Crystal  Symmetry  Theory  Result
RhLa<sub>6</sub>Sb<sub>2</sub>  P-62m, no. 189  r²SCAN+rVV10  magnetisation 0.065 T; spin polarisation at Fermi level -24 %
Sn<sub>2</sub>CeNaCl<sub>8</sub>  P-1, no. 2  r²SCAN+U  distance to the next valence band of its spin 0.60 eV; distance to the valence top of the other spin 0.59 eV
Ga<sub>2</sub>Zn<sub>3</sub>Rh<sub>2</sub>  C2/m, no. 12  DFT (r2SCAN)  mean Bader basin volume (Rh) 17.5 Å³; mean Bader basin volume (Zn) 12.0 Å³; mean Bader basin volume (Ga) 12.7 Å³
Hf<sub>3</sub>Li<sub>14</sub>Rb<sub>2</sub>O<sub>14</sub>  Immm, no. 71  DFT (r2SCAN)  electron mass (along b) 0.66 m_e; electron mass (along c) 0.81 m_e; electron mass (along a) 1.1 m_e
Zn<sub>5</sub>Ir<sub>2</sub>Ba  Immm, no. 71  DFT (r2SCAN)  theoretical band gap with spin-orbit coupling 0.00 eV
Pt<sub>2</sub>RhMg  Cmmm, no. 65  DFT (r2SCAN)  states at the Fermi level per eV per atom of its element (Rh 4d) 1.28; states at the Fermi level per eV per atom of its element (Pt 5d) 0.62
Pt<sub>3</sub>Ni<sub>4</sub>W  C2/m, no. 12  DFT (r2SCAN)  bulk modulus 256 GPa
Zr<sub>2</sub>CaH<sub>7</sub>  I4mm, no. 107  DFT (r2SCAN)  electrons per atom (filled shells, Zr 4d) 3.1; band centre from the Fermi level (filled shells, Zr 4d) -3.65 eV; electrons per atom (filled shells, H 1s) 1.3; band centre from the Fermi level (filled shells, H 1s) -5.68 eV
Zn<sub>2</sub>ScY  P4/mmm, no. 123  DFT (r2SCAN)  interband ε2 (0.5 eV) 30; interband ε2 (0.75 eV) 16; interband ε2 (1 eV) 12; interband ε2 (1.25 eV) 20; interband ε2 (1.5 eV) 20; interband ε2 (2 eV) 17
Cs<sub>5</sub>AsSe<sub>4</sub>F<sub>2</sub>  Amm2, no. 38  r²SCAN+rVV10  energy above hull 87 meV/atom; cohesive energy 3.20 eV/atom; density 3.98 g/cm³
huntite-type NdFe₃(BO₃)₄  -  r²SCAN+U  electron mass (in the ab plane) 35 m_e; electron mass (along c) 42 m_e
HfY<sub>2</sub>LaN<sub>4</sub>  P2/m, no. 10  DFT (r2SCAN)  daylight through a 10 nm film 79 %; width of hyperbolic range 0.00 eV; mean interband ε2 from 800 to 2500 nm 0.86
Ga<sub>2</sub>Au<sub>2</sub>Cu  Cmc2<sub>1</sub>, no. 36  DFT (r2SCAN)  mean Bader basin volume (Cu) 12.3 Å³; mean Bader basin volume (Au) 20.7 Å³; mean Bader basin volume (Ga) 13.3 Å³
Pt<sub>2</sub>MgYP<sub>2</sub>  P6<sub>3</sub>/mmc, no. 194  DFT (r2SCAN)  field gradient Vzz (P) -1.75 ×10²¹ V/m²; field gradient's asymmetry (P) 0.00
GaPt<sub>2</sub>La<sub>2</sub>  C2/c, no. 15  DFT (r2SCAN)  states at Fermi level with spin-orbit coupling 0.63 per eV per atom
Nb<sub>3</sub>LaBa<sub>3</sub>O<sub>12</sub>  R3m, no. 160  DFT (r2SCAN)  nearest neighbours (Nb–O) 1.86 Å; nearest neighbours (La–O) 2.45 Å; nearest neighbours (Ba–O) 2.73 Å